tetragonal Sc5Ru4In (space group P4/mmm), (101) facet, film thickness 12.6 Å / HSE / theoretical band gap: 0.00 eV
orthorhombic PdSnS (space group Pca21), (010) facet, film thickness 12.2 Å / HISS (remark: doubtful: the k-points may have missed a band edge, or a crossing of bands) / theoretical band gap: 0.31 eV